Calculated properties

(Zn, Zr)-codoped w-AlN with Zn on 8.33% and Zr on 8.33% of cation sites, zero pressure, one Al40Zn4Zr4N48 SQS by r²SCAN+rVV10 (remark: this method missed its lab check) -> electromechanical coupling coefficient k_t² 8.5 %
wurtzite AlN with 41.7% Er on the cation sublattice, zero pressure, one Al28Er20N48 SQS by r²SCAN+rVV10 (remark: this method missed its lab check) -> electromechanical coupling coefficient k_t² 17.5 %
wurtzite ZnO with Na on 16.7% of the cation sites and Al on 16.7% of the cation sites, stress-free, one quasi-random Zn32Na8Al8O48 cell by r²SCAN (remark: not checked against measurements) -> electromechanical coupling coefficient k_t² 8.5 %
wurtzite AlN with Zn on 12.5% of the cation sites and Hf on 12.5% of the cation sites, stress-free, one quasi-random Al36Zn6Hf6N48 cell by GGA-PBEsol (remark: the same calculation in r2SCAN+rVV10 missed its lab check) -> electromechanical coupling coefficient k_t² 14.7 %
AlN (wurtzite), Hf content 6.25% of cation sites, compensating cation vacancies 2.08% of cation sites, (0001) film, biaxial strain ε = -1%, one quasi-random cation arrangement in an Al44Hf3N48 cell by DFT-LDA (remark: the same calculation in r2SCAN+rVV10 missed its lab check) -> electromechanical coupling coefficient k_t² 7.9 %
(Zn, Zr)-codoped w-Al0.75Sc0.25N with Zn on 8.33% and Zr on 8.33% of cation sites, zero pressure, one Al28Sc12Zr4Zn4N48 SQS by HSE (remark: the same calculation in r2SCAN+rVV10 missed its lab check) -> electromechanical coupling coefficient k_t² 21.2 %
GaN (wurtzite), Hf content 12.5% of cation sites, compensating cation vacancies 4.17% of cation sites, zero pressure, one Ga40Hf6N48 SQS by DFT-LDA (remark: not checked against measurements) -> electromechanical coupling coefficient k_t² 4.8 %
(Ca, Sn)-codoped w-AlN with Ca on 12.5% and Sn on 12.5% of cation sites, zero pressure, one Al36Ca6Sn6N48 SQS by HSE (remark: the same calculation in r2SCAN+rVV10 missed its lab check) -> electromechanical coupling coefficient k_t² 7.8 %
w-Al0.67Sc0.33N:(Hf,C) with Hf substituting 4.17% of cations and C substituting 4.17% of anions, zero pressure, one Al30Sc16Hf2C2N46 SQS by DFT-LDA (remark: the same calculation in r2SCAN+rVV10 missed its lab check) -> electromechanical coupling coefficient k_t² 30.4 %
wurtzite ZnO with Mg on 16.7% of the cation sites, (0001) film at +1% biaxial strain, one quasi-random Zn40Mg8O48 cell by GGA-PBEsol (remark: not checked against measurements) -> electromechanical coupling coefficient k_t² 11.5 %
(Ca, Zr)-codoped w-AlN with Ca on 8.33% and Zr on 8.33% of cation sites, (0001) film, biaxial strain ε = +2%, one quasi-random cation arrangement in an Al40Ca4Zr4N48 cell by r²SCAN (remark: the same calculation in r2SCAN+rVV10 missed its lab check) -> electromechanical coupling coefficient k_t² 15.3 %
(Mg, Hf)-codoped w-AlN with Mg on 16.7% and Hf on 16.7% of cation sites, (0001) film, biaxial strain ε = -2%, one quasi-random cation arrangement in an Al32Mg8Hf8N48 cell by GGA-PBEsol (remark: the same calculation in r2SCAN+rVV10 missed its lab check) -> electromechanical coupling coefficient k_t² 10.7 %
(Na, B)-codoped w-ZnO with Na on 4.17% and B on 4.17% of cation sites, zero pressure, one Zn44Na2B2O48 SQS by HSE (remark: not checked against measurements) -> electromechanical coupling coefficient k_t² 6.4 %
wurtzite ZnO with Be on 16.7% of the cation sites, stress-free, one quasi-random Zn40Be8O48 cell by GGA-PBEsol (remark: not checked against measurements) -> electromechanical coupling coefficient k_t² 5.6 %
w-AlN:(Hf,C) with Hf substituting 8.33% of cations and C substituting 8.33% of anions, zero pressure, one Al44Hf4C4N44 SQS by GGA-PBEsol (remark: the same calculation in r2SCAN+rVV10 missed its lab check) -> electromechanical coupling coefficient k_t² 11.4 %
wurtzite Al0.67Sc0.33N with La on 8.33% of the cation sites, (0001) film at 0% biaxial strain, one quasi-random Al28Sc16La4N48 cell by GGA-PBEsol (remark: the same calculation in r2SCAN+rVV10 missed its lab check) -> electromechanical coupling coefficient k_t² 18.9 %
wurtzite GaN with 41.7% Er on the cation sublattice, zero pressure, one Ga28Er20N48 SQS by r²SCAN+rVV10 (remark: not checked against measurements) -> electromechanical coupling coefficient k_t² 13.6 %
wurtzite AlN with Zn on 16.7% of the cation sites and Zr on 16.7% of the cation sites, (0001) film at 0% biaxial strain, one quasi-random Al32Zn8Zr8N48 cell by DFT-LDA (remark: the same calculation in r2SCAN+rVV10 missed its lab check) -> electromechanical coupling coefficient k_t² 14.2 %
wurtzite GaN with 4.17% Sc on the cation sublattice, zero pressure, one Ga46Sc2N48 SQS by DFT-LDA (remark: not checked against measurements) -> electromechanical coupling coefficient k_t² 2.1 %
wurtzite Al0.75Sc0.25N with Zr on 6.25% of the cation sites and compensating vacancies on 2.08% of the cation sites, (0001) film at +1% biaxial strain, one quasi-random Al32Sc12Zr3N48 cell by DFT-LDA (remark: the same calculation in r2SCAN+rVV10 missed its lab check) -> electromechanical coupling coefficient k_t² 30.5 %
wurtzite Al0.75Sc0.25N with In on 2.08% of the cation sites, stress-free, one quasi-random Al35Sc12InN48 cell by r²SCAN (remark: the same calculation in r2SCAN+rVV10 missed its lab check) -> electromechanical coupling coefficient k_t² 13.9 %
O-doped wurtzite AlN with O on 6.25% of anion sites and charge-compensating vacancies on 2.08% of cation sites, (0001) film, biaxial misfit strain -1%, Al47N45O3 computational cell by r²SCAN (remark: the same calculation in r2SCAN+rVV10 missed its lab check) -> electromechanical coupling coefficient k_t² 4.8 %
wurtzite Al0.67Sc0.33N with 16.7% In on the cation sublattice, zero pressure, one Al24Sc16In8N48 SQS by GGA-PBEsol (remark: the same calculation in r2SCAN+rVV10 missed its lab check) -> electromechanical coupling coefficient k_t² 18.4 %
(Ca, Hf)-codoped w-AlN with Ca on 8.33% and Hf on 8.33% of cation sites, (0001) film, biaxial strain ε = -3%, one quasi-random cation arrangement in an Al40Ca4Hf4N48 cell by DFT-LDA (remark: the same calculation in r2SCAN+rVV10 missed its lab check) -> electromechanical coupling coefficient k_t² 4.0 %